Calculated properties

Within r²SCAN, an O atom (bonded to 2 In and 1 Ga; 2.95 Å from the defect) at interstitial H (charge -1; as a hydroxyl; nearest metals Ga at 2.4 Å, Zn at 2.7 Å, In at 2.7 Å, Ga at 2.9 Å and Ga at 3.0 Å) in non-crystalline InGaZnO4 (remark: such values missed their lab check; a learned potential made the glass; metals trap two of the electrons, and in HSE06 such forms are almost never as stable as charge +1; includes a lasting rearrangement of the glass) is found to have a nuclear quadrupole coupling constant C_Q of ¹⁷O of 4.83 MHz and a η (EFG) of 0.71.